Calculated properties

Q: What does r²SCAN give for Mg6Rh2Pt [P-3m1]?
A: The formation enthalpy is -0.5 eV atom⁻¹.

Q: What does r²SCAN give for BaSr$_2$Sc$_2$O$_6$ [I4/mmm]?
A: The formation enthalpy is -3.3 eV atom⁻¹.

Task: estimate the r²SCAN result for CsRbAgF$_4$ [Cmcm].
Answer: formation enthalpy -2.3 eV atom⁻¹

Q: What does r²SCAN give for Y$_{10}$RhAl$_3$ [P6$_3$/mmc]?
A: The formation enthalpy is -0.4 eV atom⁻¹.

Task: estimate the r²SCAN result for Li8Be5(BO3)6 [P-1].
Answer: formation enthalpy -2.6 eV atom⁻¹

Task: estimate the r2SCAN+rVV10 result for BaMgCdBi$_2$ [P3m1].
Answer: formation enthalpy -0.7 eV atom⁻¹

Task: estimate the r²SCAN result for FeCoPd$_3$ [P2$_1$/m].
Answer: formation enthalpy -0.1 eV atom⁻¹

Q: What does r2SCAN+rVV10 give for V$_3$Se$_2$S$_4$ [P3m1]?
A: The formation enthalpy is -1.0 eV atom⁻¹.